According to r²SCAN+U, KUB2O6 in R-3 has a distance to the convex hull of 27 meV atom⁻¹ and a D_calc of 4.67 g/cm³.
According to r2SCAN meta-GGA, Sn2ZrSc3 in Cmmm has a cell volume per atom of 22.9 Å^3/atom.
At the r²SCAN+U level, FePbF5 in C2/c shows a VB1–VB2 splitting in the spin channel of the VBM of 0.64 eV.
At the r2SCAN meta-GGA level, NiSc2Si2 in P4/mbm shows an imaginary part of the interband dielectric function at 0.5 eV of 43, an imaginary part of the interband dielectric function at 0.75 eV of 27, an imaginary part of the interband dielectric function at 1 eV of 17, an imaginary part of the interband dielectric function at 1.25 eV of 20, an imaginary part of the interband dielectric function at 1.5 eV of 18 and an imaginary part of the interband dielectric function at 2 eV of 23.
According to r2SCAN meta-GGA, Ca2RhIrSb2 in Ibam has an absolute value of the spin moment μS at the Rh site (SOC included) of 0.22 μ_B.
At the r2SCAN meta-GGA level, Ti3Cu4Ga2 in C2/m shows a 3d orbital population per Ti atom (occupied states) of 2.9, a centroid of the occupied Ti 3d PDOS (EF = 0) of -1.79 eV, a 3d orbital population per Cu atom (occupied states) of 9.7, a centroid of the occupied Cu 3d PDOS (EF = 0) of -3.52 eV, a 4s orbital population per Ga atom (occupied states) of 1.3 and a centroid of the occupied Ga 4s PDOS (EF = 0) of -7.06 eV.
According to r2SCAN meta-GGA, Li2Al2Si4O11(OH)2·H2O in P1 has a minimum hydrogen–oxygen bond distance d_min of 0.96 angstrom, a minimum silicon–oxygen bond distance d_min of 1.59 angstrom, a minimum aluminum–oxygen bond distance d_min of 1.72 angstrom and a minimum lithium–oxygen bond distance d_min of 1.88 angstrom.
According to r²SCAN shifted to the HSE06 gap, Ag3PO4 in Pmn2_1 has a refractive index extrapolated to infinite wavelength of 1.98, an optical dielectric constant of 3.91, an index of refraction n for 589 nm light of 2.07, a Δn (long-wavelength limit) of 0.053, a birefringence Δn at 589 nm of 0.076 and a direct optical absorption onset E_onset at 1 μm⁻¹ of 2.53 eV. In experiments on Ag3PO4 (cubic, H2_1 type), the refractive index is 1.975 (at 589 nm).